Computed values

Ga2Te2BrCl (space group Cm) by r2SCAN+rVV10 => electron density of states mass 0.64 m_e, effective density of conduction states at 300 K 1.3e+19 per cm³, distance to the next conduction band 2.21 eV, hole mass 0.77 m_e, hole density of states mass 1.2 m_e, effective density of valence states at 300 K 3.4e+19 per cm³
YDy2SmN4 (space group P2/m, monoclinic) by r²SCAN => electron density of states mass 0.50 m_e, effective density of conduction states at 300 K 8.8e+18 per cm³, distance to the next conduction band 0.00 eV, hole mass 0.49 m_e, hole density of states mass 1.0 m_e, effective density of valence states at 300 K 2.6e+19 per cm³
Y2Si9B36C (space group Cm, monoclinic) by r²SCAN => electron density of states mass 0.58 m_e, effective density of conduction states at 300 K 1.1e+19 per cm³, distance to the next conduction band 0.01 eV, hole mass 0.86 m_e, hole density of states mass 1.6 m_e, effective density of valence states at 300 K 5.3e+19 per cm³
PbK2O3 (space group P63/mcm, hexagonal) by r²SCAN => electron density of states mass 0.41 m_e, effective density of conduction states at 300 K 6.6e+18 per cm³, distance to the next conduction band 0.57 eV, hole mass 10 m_e, hole density of states mass 21 m_e, effective density of valence states at 300 K 2.3e+21 per cm³
SrCa2O3 (space group P-3m1) by r²SCAN => electron density of states mass 1.3 m_e, effective density of conduction states at 300 K 3.7e+19 per cm³, distance to the next conduction band 2.04 eV, hole mass 1.5 m_e, hole density of states mass 2.6 m_e, effective density of valence states at 300 K 1e+20 per cm³
Sr2Cu2TeO6Br2 (space group P21/c) by r²SCAN => electron density of states mass 14 m_e, effective density of conduction states at 300 K 1.3e+21 per cm³, distance to the next conduction band of its spin 0.00 eV, hole mass 15 m_e, hole density of states mass 12 m_e, effective density of valence states at 300 K 1.1e+21 per cm³
Fe2NiBr8 (space group C2/m, monoclinic) by r2SCAN+U+rVV10 => electron density of states mass 9.4 m_e, effective density of conduction states at 300 K 7.2e+20 per cm³, distance to the next conduction band of its spin 0.00 eV, hole mass 5.7 m_e, hole density of states mass 6.2 m_e, effective density of valence states at 300 K 3.9e+20 per cm³
teschemacherite (NH4HCO3) by r2SCAN+rVV10 => electron density of states mass 0.66 m_e, effective density of conduction states at 300 K 1.3e+19 per cm³, distance to the next conduction band 0.44 eV, hole mass 4.7 m_e, hole density of states mass 12 m_e, effective density of valence states at 300 K 1.1e+21 per cm³
NbKCs2Br6 (space group C2/m, monoclinic) by r2SCAN+rVV10 => electron density of states mass 2.2 m_e, effective density of conduction states at 300 K 8e+19 per cm³, distance to the next conduction band of its spin 2.08 eV, distance to the conduction bottom of the other spin 0.79 eV, hole mass 4.3 m_e, hole density of states mass 4.5 m_e
CsBaFe3F12 (space group C2/c) by r2SCAN+U => electron density of states mass 25 m_e, effective density of conduction states at 300 K 3.1e+21 per cm³, distance to the next conduction band of its spin 0.00 eV, hole mass 28 m_e, hole density of states mass 13 m_e, effective density of valence states at 300 K 1.2e+21 per cm³
NpSr2K3O6 (space group C2/m, monoclinic) by r²SCAN => electron density of states mass 8.3 m_e, effective density of conduction states at 300 K 6e+20 per cm³, distance to the next conduction band of its spin 0.00 eV, distance to the conduction bottom of the other spin 0.48 eV, hole mass 28 m_e, hole density of states mass 11 m_e
NbLi3O4 (space group P2/c, monoclinic) by r²SCAN => electron density of states mass 2.2 m_e, effective density of conduction states at 300 K 7.9e+19 per cm³, distance to the next conduction band 0.04 eV, hole mass 2.8 m_e, hole density of states mass 7.6 m_e, effective density of valence states at 300 K 5.2e+20 per cm³